Within ωB97M-V//r2SCAN+rVV10 with a CCSD(T) cluster correction, the etch step (*O)2SiF2 + HF(g) + H2O(g) → (*O)SiF3 + *OH + H2O(g) (HF breaking the Si-O back bond, with H2O as the proton's relay) on α-quartz SiO2(0001) with 9.7 geminal silanols per nm² (1.44 nm² cell) (remark: r2SCAN+rVV10 missed its lab check on barriers; a higher saddle may lie on the way; a lower path may exist; the saddle covers only a later part of the step; the saddle covers only part of the step) is found to have an Ea,rev (from the adsorbed products) of 0.64 eV.
Within hybrid DFT (HSE06), an O vacancy near the interface of amorphous Al2O3 on amorphous InGaZnO4 (2.4 Å into the amorphous InGaZnO4 from interface 1, total charge 0, reaction: the O vacancy + H2 → 2 H on its cations) (remark: one path at one site in one model; not checked against measurements) is found to have an ETS − EFS of 1.50 eV.
Within DFT (r2SCAN), a regular As-As bond near the interface of Al2O3 on As-terminated In0.5Ga0.5As(001) (1.2 Å into the In0.5Ga0.5As from interface 2, the lower As-terminated (001) face of In0.5Ga0.5As against Al2O3, total charge 0, reaction: As-As + H2O → As-OH + H-As) (remark: one path at one site in one model; an end point may not be fully relaxed; a doubtful saddle; no saddle lies above both ends; more than one step, with one saddle converged; not checked against measurements) is found to have an ETS − EFS of 0.00 eV.
The reaction Si3H8(g) → Si2H5* + SiH3* (dissociative adsorption) at the two atoms of one dimer (bare Ge and bare Ge) on Ge(001)-(2×1) with all other surface sites capped by H (2.56 nm² surface cell) was studied in r2SCAN+rVV10 (remark: this method missed its lab check on barriers; one fragment hasn't reached its own site; other bonds change too), where its energy barrier of the reverse step equals 0.25 eV.
a Si dangling bond (backed by three O) near the interface of SiO2 on Si(110) (4.3 Å into the amorphous SiO2 from interface 2, total charge 0, reaction: Si• + H2 → Si-H + H) was studied in r2SCAN+rVV10 (remark: one path at one site in one model; the products have a lower arrangement; the same calculation in HSE06 missed its lab check), where its ETS − EFS equals 0.05 eV.
Within HSE06+D3(BJ), V_O near the a-HfO2/1L-MoS2 interface (1.1 Å into the amorphous HfO2 from interface 1, total charge +2, reaction: H in the O vacancy + H on a nearby anion → the vacancy + H2) (remark: one path at one site in one model; may include a change elsewhere in the stack; not checked against measurements) is found to have an ETS − EFS of 1.23 eV.
Within hybrid DFT (HSE06), an N dangling bond (backed by two Si) near the interface of Si3N4 on the polar faces of GaN (3.3 Å into the amorphous Si3N4 from interface 2, the N face, (000-1), of GaN against Si3N4, total charge 0, reaction: N-H → bare N + H on a nearby anion) (remark: one path at one site in one model; not checked against measurements) is found to have an ETS − EFS of 0.45 eV.
Within DFT (r2SCAN), an N dangling bond (backed by two Si) near the interface of Si3N4 on Si(001) (3.3 Å into the amorphous Si3N4 from interface 1, total charge 0, reaction: N• + H2 → N-H + H) (remark: one path at one site in one model; an end point may not be fully relaxed; more than one step, with one saddle converged; not checked against measurements) is found to have an ETS − EFS of 0.33 eV.
defect-free O site near the all-amorphous interface of HfO2 on InGaZnO4 (1.4 Å into the amorphous InGaZnO4 from interface 1, total charge +1, reaction: O-H → H on another O, sought towards the channel's middle) was studied in HISS (remark: one path at one site in one model; the products have a lower arrangement; not checked against measurements), where its ETS − EFS equals 0.26 eV and its ΔE_rxn equals 0.25 eV.
Within HSE06-D3(BJ)//r2SCAN+rVV10 with a CCSD(T) cluster correction, the reaction Si2H6(g) + Cl* → SiH3* + SiH3Cl(g) (exchange with a surface group; the two bonds swap partners) at a surface Si atom that is rebonded to a step on Cl-covered Si(001)-2×1 with rebonded SB steps (4.73 nm² surface cell) (remark: not checked against measurements; other bonds change too; the product isn't quite the equation's) is found to have an activation energy of the reverse reaction starting from the adsorbed products of 0.73 eV.
missing O atom near the interface of amorphous SiO2 with amorphous InGaZnO4 (0.3 Å into the amorphous SiO2 from interface 1, total charge +2, reaction: H in the O vacancy + H on a nearby anion → the vacancy + H2) was studied in hybrid DFT (HSE06) (remark: one path at one site in one model; the H2 is bound to the site; the end is hardly a minimum; not checked against measurements), where its ETS − EFS equals 0.00 eV and its ΔE_rxn equals 1.95 eV.
a regular O atom near the interface of amorphous Al2O3 on amorphous InGaZn4O7 (5.1 Å into the amorphous Al2O3 from interface 2, total charge +1, reaction: O-H → H on another O, sought towards the channel's middle) was studied in DFT (r2SCAN) (remark: one path at one site in one model; the products have a lower arrangement; not checked against measurements), where its ETS − EFS equals 0.62 eV and its ΔE_rxn equals 0.99 eV.
Within RPBE, an O vacancy near the interface of amorphous Al2O3 on β-Ga2O3(-201) (6.0 Å into the β-Ga2O3 from interface 1, total charge 0, reaction: the O vacancy + H2 → 2 H on its cations) (remark: one path at one site in one model; not checked against measurements) is found to have an ETS − EFS of 1.54 eV.
an interfacial Ge dangling bond (Si₂Ge back-bonds) at SiO2 on unstrained Si0.25Ge0.75(001) (0.9 Å into the Si0.25Ge0.75 from interface 1, total charge +1, reaction: Ge-H + H on an anion → bare Ge + H2) was studied in HISS (remark: one path at one site in one model; the same calculation in HSE06 missed its lab check), where its ETS − EFS equals 0.50 eV.
The reaction CH3* + H* → CH4(g) (recombinative desorption) at two neighbouring atoms of a step's edge (C-CH3 and C-H) on otherwise hydrogen-covered (0001) face of 4H-SiC with bilayer steps (2.62 nm² surface cell) was studied in HSE06-D3(BJ)//r2SCAN+rVV10 (remark: r2SCAN+rVV10 missed its lab check on barriers; a higher saddle may lie on the way; a spin crossing wasn't calculated; its electronic state is in doubt; the saddle covers only part of the step), where its activation energy of the reverse reaction starting from the adsorbed products equals 0.69 eV.
an In dangling bond (backed by two As and one O) near the interface of HfO2 on In-terminated InAs(001) (0.3 Å into the InAs from interface 1, the upper cation-terminated (001) face of InAs against HfO2, total charge +1, reaction: In-H + H on an anion → bare In + H2) was studied in hybrid DFT (HSE06) (remark: one path at one site in one model; the atom ends bonded to another, not bare; an end point may not be fully relaxed; not checked against measurements), where its ETS − EFS equals 0.16 eV and its ΔE_rxn equals 0.67 eV.
Within hybrid DFT (HSE06), a Si dangling bond (backed by two Si and one Ge, a centre of the Pb family) near the interface of SiO2 on Si0.75Ge0.25(001) with the in-plane lattice parameter of the Si0.75Ge0.25 fixed to that of Si (0.9 Å into the Si0.75Ge0.25 from interface 1, total charge +1, reaction: Si-H → bare Si + H in a nearby bond) (remark: one path at one site in one model; more than one step, with one saddle converged; the products have a lower arrangement; this method missed its lab check) is found to have an ETS − EFS of 0.68 eV.
Within ωB97M-V//r2SCAN+rVV10, the etch step (*N)SiF3 + H2O(g) + H2O(g) → *NH + H2O(g) + SiF3(OH)(g) (H2O breaking the last Si-N back bond, with a second H2O as the proton's relay; once the site has reacted with 2 HF; the site also has a dative bond) on β-Si3N4(0001) terminated with 6.0 NH2/nm² and 6.0 NH/nm² (1.50 nm² surface cell) (remark: r2SCAN+rVV10 missed its lab check on barriers; a higher saddle may lie on the way; other bonds change too; the by-product is still bonded; the reference surface relaxed to a lower form) is found to have an Ea,rev (from the adsorbed products) of 1.65 eV and an Ea,overall (largest rise from any state to a later one, incl. desorption) of 1.37 eV.
The etch step *HfF5 + *O + HF(g) + H2O(g) → *HfF5-F + *O-H + H2O(g) (HF splitting its H-F bond over HfF5 and O, with H2O as the proton's relay) on surface-fluorinated monoclinic HfO2(-111) (F coverage: 18.3 atoms/nm²) (1.31 nm² surface cell) was studied in HSE06-D3(BJ)//r2SCAN+rVV10 (remark: not checked against measurements; a barrierless path may exist; a higher saddle may lie on the way; other bonds change too; the product isn't quite the equation's; the saddle covers only a later part of the step; the saddle covers only part of the step; the saddle may be that of another motion; the surface is metastable, as it has a lower form), where its Ea,rev (from the adsorbed products) equals 0.01 eV.
Within HSE06-D3(BJ)//r2SCAN+rVV10, the etch step (*Ge)(*GeH)(*Si)SiF + HF(g) + H2O(g) → (*GeH)(*Si)SiF2 + *GeH + H2O(g) (HF breaking the Si-Ge back bond, with H2O as the proton's relay) on Si0.5Ge0.5(100)-(2×1), with one H on each dimer atom (at the Si that starts bonded to F at 1.61, Si at 2.36, Ge at 2.39 and Ge at 2.46 Å, whose 2.39 Å bond breaks, 1.22 nm² cell) (remark: r2SCAN+rVV10 missed its lab check on barriers; a higher saddle may lie on the way; one random arrangement of the alloy; the saddle covers only a later part of the step; the saddle covers only part of the step) is found to have a reverse barrier height measured from the adsorbed product state of 1.24 eV.
Within RPBE, an O vacancy near the interface of amorphous HfO2 on amorphous InGaZn4O7 (2.9 Å into the amorphous InGaZn4O7 from interface 2, total charge 0, reaction: the O vacancy + H2 → 2 H on its cations) (remark: one path at one site in one model; not checked against measurements) is found to have an ETS − EFS of 1.18 eV.
Within RPBE, trivalent Si center back-bonded to two Si atoms and one O atom near the interface of Si(001)/SiO2/HfO2 (0.5 Å into the Si from interface 4, the lower (001) face of Si against SiO2, total charge 0, reaction: Si-H + H2S → Si-SH + H2) (remark: one path at one site in one model; the products have a lower arrangement; not checked against measurements) is found to have an ETS − EFS of 1.07 eV and a ΔE_rxn of 0.42 eV.
Within HISS, a threefold-coordinated Si atom with one dangling bond and three C neighbours, near the interface between SiO2 and 4H-SiC(1-100) (0.3 Å into the 4H-SiC from interface 2, total charge 0, reaction: Si• + H2 → Si-H + H) (remark: one path at one site in one model; the end is hardly a minimum; the same calculation in HSE06 missed its lab check) is found to have an ETS − EFS of 0.04 eV and a ΔE_rxn of 0.66 eV.
The ligand transfer F* + Al(C2H5)3 → C2H5* + AlF(C2H5)2, which hands C2H5 to a top Zn atom (originally bonded to 4 F and 1 O) on fluorinated wurtzite ZnO(10-10), with 11.9 F per nm² (1.34 nm² cell) was studied in HSE06-D3(BJ)//r2SCAN+rVV10 (remark: r2SCAN+rVV10 missed its lab check on barriers; a higher saddle may lie on the way; a lower path may exist; its electronic state is in doubt; the surface is metastable, as it has a lower form), where its Ea,rev (from the adsorbed products) equals 1.04 eV and its Ea,overall (largest rise from any state to a later one, incl. desorption) equals 1.71 eV.